r2SCAN meta-GGA predicts that an O atom (bonded to 1 In, 1 Ga and 2 Zn; 3.30 Å from the defect) at an O vacancy (charge +2; the missing O was bonded to 3 In and 1 Ga; nearest metals In at 2.2 Å, Ga at 2.4 Å, In at 2.4 Å, In at 2.6 Å and Ga at 3.4 Å) in glassy InGaZnO4 (remark: such values missed their lab check; a learned potential made the glass) has a quadrupole coupling C_Q of ¹⁷O of -3.37 MHz and a field-gradient asymmetry η of 0.69.
r2SCAN meta-GGA gives an O atom (bonded to 2 In and 2 Ga; 2.92 Å from the defect) at interstitial H (charge -1; as a hydroxyl; nearest metals Ga at 2.6 Å, In at 2.7 Å, In at 2.8 Å, In at 2.9 Å and Zn at 2.9 Å) in amorphous In-Ga-Zn oxide (In:Ga:Zn = 1:4:1) (remark: such values missed their lab check; a learned potential made the glass; metals trap two of the electrons, and in HSE06 such forms are almost never as stable as charge +1; includes a lasting rearrangement of the glass) a quadrupole coupling C_Q of ¹⁷O of -3.34 MHz and a field-gradient asymmetry η of 0.45.
LAK on r2SCAN geometries predicts that an O atom (bonded to 3 In and 1 Zn; 2.61 Å from the defect) at an O vacancy holding one H (charge +1; as H on metal; the missing O was bonded to 4 In; nearest metals In at 2.1 Å, In at 2.2 Å, In at 2.8 Å, Zn at 3.2 Å and In at 3.2 Å) in amorphous In-Zn mixed oxide with a molar In-to-Zn ratio of 1:1 (remark: such values missed their lab check; a learned potential made the glass; includes a lasting rearrangement of the glass) has a quadrupole coupling C_Q of ¹⁷O of 3.10 MHz.
LAK on r2SCAN geometries predicts that an O atom (bonded to 3 Ga at 1.85 to 1.96 Å) in amorphous In-Ga oxide (In:Ga = 1:5) (defect-free, quenched sample 2) (remark: such values missed their lab check; a learned potential made the glass) has a quadrupole coupling C_Q of ¹⁷O of 3.71 MHz.
r2SCAN with semicore states gives an O atom (bonded to 2 In and 1 Ga at 1.81 to 2.12 Å) in amorphous In-Ga-Zn-O (In:Ga:Zn = 2:2:1) (defect-free, quenched sample 1) (remark: such values missed their lab check; a learned potential made the glass) a quadrupole coupling C_Q of ¹⁷O of 6.56 MHz.
LAK on r2SCAN geometries predicts that an O atom (bonded to 1 Ga and 2 Zn; 3.73 Å from the defect) at interstitial H (charge -1; as a hydroxyl; nearest metals Zn at 2.5 Å, Zn at 2.5 Å, Zn at 2.6 Å, Zn at 2.8 Å and Zn at 3.0 Å) in amorphous In-Ga-Zn oxide (In:Ga:Zn = 1:3:6) (remark: such values missed their lab check; a learned potential made the glass; it may ionize in a larger cell; metals trap two of the electrons, and in HSE06 such forms are almost never as stable as charge +1) has a quadrupole coupling C_Q of ¹⁷O of 4.92 MHz.
HSE06 on r2SCAN geometries gives an O atom (bonded to 2 In and 1 Ga; 2.70 Å from the defect) at interstitial H (charge -1; as a hydroxyl; nearest metals In at 2.6 Å, In at 2.7 Å, In at 2.8 Å, In at 2.8 Å and Zn at 3.1 Å) in amorphous In-Ga-Zn-O (In:Ga:Zn = 4:2:3) (remark: such values missed their lab check; a learned potential made the glass; it may ionize in a larger cell; metals trap two of the electrons, and in HSE06 such forms are almost never as stable as charge +1; includes a lasting rearrangement of the glass) a quadrupole coupling C_Q of ¹⁷O of 5.44 MHz.
r2SCAN meta-GGA predicts that an O atom (bonded to 3 Ga; 3.69 Å from the defect) (the lower in coupling of 2 such) at interstitial H (charge -1; as H on metal; nearest metals Ga at 1.5 Å, Ga at 2.9 Å, Ga at 2.9 Å, Ga at 3.0 Å and Ga at 3.3 Å) in amorphous Ga2O3 (remark: such values missed their lab check; a learned potential made the glass; usually not the lowest form at this charge) has a quadrupole coupling C_Q of ¹⁷O of 5.01 MHz and a field-gradient asymmetry η of 0.59.
HSE06 on r2SCAN geometries gives an O atom (bonded to 1 In and 2 Zn; 3.58 Å from the defect) at interstitial H (charge +1; as a hydroxyl; nearest metals Zn at 2.5 Å, In at 2.5 Å, Ga at 2.6 Å, Zn at 2.7 Å and Zn at 3.0 Å) in amorphous In-Ga-Zn oxide (In:Ga:Zn = 5:1:6) (remark: such values missed their lab check; a learned potential made the glass; includes a lasting rearrangement of the glass) a quadrupole coupling C_Q of ¹⁷O of -5.40 MHz.
HSE06 on r2SCAN geometries gives an O atom (bonded to 2 In and 1 Ga; 3.67 Å from the defect) at an O vacancy (charge +2; the missing O was bonded to 1 In and 2 Ga; nearest metals Ga at 2.1 Å, In at 2.4 Å, Ga at 2.6 Å, In at 3.3 Å and In at 3.3 Å) in amorphous In-Ga mixed oxide with a molar In-to-Ga ratio of 2:1 (remark: such values missed their lab check; a learned potential made the glass) a quadrupole coupling C_Q of ¹⁷O of 4.64 MHz.
HSE06 on r2SCAN geometries gives an O atom (bonded to 1 In, 2 Ga and 1 Zn; 3.19 Å from the defect) at an O vacancy holding one H (charge -1; as H on metal; the missing O was bonded to 1 In, 2 Ga and 1 Zn; nearest metals Ga at 1.8 Å, In at 2.0 Å, In at 2.2 Å, Zn at 2.5 Å and In at 3.2 Å) in amorphous In-Ga-Zn-O (In:Ga:Zn = 1:2:1) (remark: such values missed their lab check; a learned potential made the glass; the structure isn't a minimum in HSE06; metals trap two of the electrons, and in HSE06 such forms are almost never as stable as charge +1) a quadrupole coupling C_Q of ¹⁷O of 2.20 MHz.
HSE06 on r2SCAN geometries predicts that an O atom (bonded to 2 In and 1 Ga at 1.86 to 2.24 Å) in amorphous In-Ga-Zn-O (In:Ga:Zn = 5:1:3) (defect-free, quenched sample 2) (remark: such values missed their lab check; a learned potential made the glass) has a quadrupole coupling C_Q of ¹⁷O of 4.59 MHz.
LAK on r2SCAN geometries gives an O atom (bonded to 3 In; 3.80 Å from the defect) at interstitial H (charge +1; as a hydroxyl; nearest metals In at 2.5 Å, In at 2.6 Å, In at 2.8 Å, In at 2.9 Å and In at 2.9 Å) in amorphous In-Ga-Zn-O (In:Ga:Zn = 10:1:1) (remark: such values missed their lab check; a learned potential made the glass; the structure isn't a minimum in HSE06; includes a lasting rearrangement of the glass) a quadrupole coupling C_Q of ¹⁷O of -3.75 MHz.
LAK on r2SCAN geometries predicts that an O atom (bonded to 3 In and 1 Zn at 1.99 to 2.38 Å) in amorphous In-Zn oxide (In:Zn = 1:3) (defect-free, quenched sample 2) (remark: such values missed their lab check; a learned potential made the glass) has a quadrupole coupling C_Q of ¹⁷O of 1.44 MHz.
r2SCAN with semicore states gives an O atom (bonded to 2 Ga and 2 Zn at 1.86 to 2.33 Å) in amorphous Ga-Zn mixed oxide with a molar Ga-to-Zn ratio of 2:1 (defect-free, quenched sample 1) (remark: such values missed their lab check; a learned potential made the glass) a quadrupole coupling C_Q of ¹⁷O of -3.96 MHz.
r2SCAN with semicore states gives an O atom (bonded to 1 In, 2 Ga and 1 Zn at 1.89 to 2.17 Å) in amorphous In-Ga-Zn-O (In:Ga:Zn = 1:1:4) (defect-free, quenched sample 3) (remark: such values missed their lab check; a learned potential made the glass) a quadrupole coupling C_Q of ¹⁷O of 1.27 MHz.
LAK on r2SCAN geometries gives an O atom (bonded to 4 In at 2.09 to 2.39 Å) in amorphous In-Ga mixed oxide with a molar In-to-Ga ratio of 3:1 (defect-free, quenched sample 1) (remark: such values missed their lab check; a learned potential made the glass) a quadrupole coupling C_Q of ¹⁷O of 2.88 MHz.
LAK on r2SCAN geometries gives an O atom (bonded to 1 In and 2 Zn; to 1 In and 3 Zn without the defect; 2.92 Å from the defect) at an O vacancy holding two H (charge +2; as one H on metal and a hydroxyl; the missing O was bonded to 1 In and 3 Zn; nearest metals Zn at 1.9 Å, Zn at 2.2 Å, In at 2.3 Å, Zn at 2.8 Å and Zn at 3.1 Å) in amorphous In-Zn mixed oxide with a molar In-to-Zn ratio of 1:5 (remark: such values missed their lab check; a learned potential made the glass) a quadrupole coupling C_Q of ¹⁷O of 3.60 MHz.
r2SCAN meta-GGA predicts that an O atom (bonded to 2 In and 1 Zn; to 3 In and 1 Zn without the defect; 3.14 Å from the defect) at an O vacancy (charge 0; the missing O was bonded to 3 In and 1 Zn; nearest metals Zn at 1.8 Å, In at 1.9 Å, In at 2.1 Å, In at 2.2 Å and In at 3.6 Å) in amorphous In-Ga-Zn oxide (In:Ga:Zn = 2:1:1) (remark: such values missed their lab check; a learned potential made the glass; includes a lasting rearrangement of the glass) has a quadrupole coupling C_Q of ¹⁷O of 4.65 MHz and a field-gradient asymmetry η of 0.24.
r2SCAN meta-GGA predicts that an O atom (bonded to 4 In; 3.63 Å from the defect) at an O vacancy holding one H (charge +1; as H on metal; the missing O was bonded to 4 In; nearest metals In at 2.2 Å, In at 2.3 Å, In at 2.4 Å, In at 2.5 Å and In at 3.7 Å) in amorphous In-Ga oxide (In:Ga = 1:1) (remark: such values missed their lab check; a learned potential made the glass) has a quadrupole coupling C_Q of ¹⁷O of 2.03 MHz and a field-gradient asymmetry η of 0.16.
LAK on r2SCAN geometries gives an O atom (bonded to 3 In; 3.10 Å from the defect) at interstitial H (charge -1; as H on metal; nearest metals In at 1.9 Å, In at 2.1 Å, In at 3.6 Å, In at 3.7 Å and In at 3.8 Å) in amorphous In-Zn mixed oxide with a molar In-to-Zn ratio of 2:1 (remark: such values missed their lab check; a learned potential made the glass; usually not the lowest form at this charge) a quadrupole coupling C_Q of ¹⁷O of 3.51 MHz.
r2SCAN meta-GGA gives an O atom (bonded to 3 In and 1 Zn; 3.38 Å from the defect) at interstitial H (charge -1; as a hydroxyl; nearest metals Ga at 2.3 Å, Zn at 2.4 Å, Zn at 2.5 Å, Ga at 2.6 Å and In at 2.8 Å) in amorphous In-Ga-Zn-O (In:Ga:Zn = 1:1:2) (remark: such values missed their lab check; a learned potential made the glass; metals trap two of the electrons, and in HSE06 such forms are almost never as stable as charge +1; includes a lasting rearrangement of the glass) a quadrupole coupling C_Q of ¹⁷O of -1.41 MHz and a field-gradient asymmetry η of 0.52.
r2SCAN meta-GGA gives an O atom (bonded to 1 Ga and 2 Zn; 2.68 Å from the defect) at an O vacancy (charge +2; the missing O was bonded to 1 In and 3 Zn; nearest metals Zn at 2.2 Å, Zn at 2.6 Å, In at 2.7 Å, Zn at 2.7 Å and Zn at 3.3 Å) in amorphous In-Ga-Zn-O (In:Ga:Zn = 3:1:1) (remark: such values missed their lab check; a learned potential made the glass) a quadrupole coupling C_Q of ¹⁷O of -4.02 MHz and a field-gradient asymmetry η of 0.87.
LAK on r2SCAN geometries predicts that an O atom (bonded to 2 In, 1 Ga and 1 Zn at 1.87 to 2.25 Å) in amorphous In-Ga-Zn-O (In:Ga:Zn = 4:1:1) (defect-free, quenched sample 1) (remark: such values missed their lab check; a learned potential made the glass) has a quadrupole coupling C_Q of ¹⁷O of -1.53 MHz.